Computed values

1. Ta4Al2CN in P-3m1, S substituting for N, 1 in 4: LDA (remark: doubtful: it includes the strain energy of another functional's geometry) substitution energy 3.10 eV